{"formula": "amorphous Al2O3 with 5.4 oxygen atoms per nm² of its clean surface exchanged for fluorine at 2 F per O", "case": "periodic surface cell, 1.11 nm² in area", "xc": "r2SCAN+rVV10", "remark": "a rebuilt layer, which a real surface needn't reach; from a provisional projection; one patch of a glass that a learned potential made; the slab may be too thin", "mean F-Al ICOHP (added F bonded to 2 Al) [eV]": -5.17, "mean F-Al bond order ICOBI (added F bonded to 2 Al)": 0.37}